Ba2YZrO6 [C2/m] by DFT-r2SCAN => density of states within about 0.2 eV of the Fermi level 1.022 states/eV per atom
RuCu2O5 [#107], (001) in-plane biaxial strain of -2.4% by r2SCAN+D3(BJ) => density of states within about 0.2 eV of the Fermi level 0.209 states/eV per atom, energy relative to the unstrained cell 14.98 meV/atom, mean in-plane stress, positive in tension -6.217 GPa